formula	space group	system	method	strain energy E_s [meV/atom]	⟨σ_∥⟩ (tension positive) [GPa]
HfSSe	P3m1	+1% biaxial strain in the (0001) plane	PBE+D3(BJ)	2.059	1.493